DFT results

When MoSbS4 (P-1) (element: Sb) is calculated with r2SCAN+rVV10, the site-to-site spread in ¹²¹Sb Mössbauer isomer shift (max − min) is 0.00 mm/s and the ¹²¹Sb quadrupole coupling constant is 1.70 mm/s.